r2SCAN+rVV10 gives a 180° ferroelectric domain wall lying in the (10-10) plane of wurtzite ZnO (zigzag polarity-inversion boundary (IDB*), +2% strain along both axes perpendicular to the polar axis) an avg. Zn bond length, mid-domain of 1.981 Å, an average length of the bonds formed by Zn at the domain boundary of 1.982 Å and a ⟨d(Zn)⟩, saddle point of wall motion of 2.000 Å.
r2SCAN+rVV10 gives a SrTiO3-based perovskite alloy with 1 Zn on the Ti sublattice and 2 La on the Sr sublattice per 8 formula units (lowest-energy configuration found, zero stress, space group P1) (remark: not checked against measurements) an avg. bond distance for Zn of 2.050 Å, a shortest Zn–ligand distance of 2.024 Å, an effective CN of Zn atoms of 6, a maximum displacement of zinc atoms from their ideal sites of 0.05 Å and a maximum displacement of oxygen atoms from their ideal sites of 0.32 Å.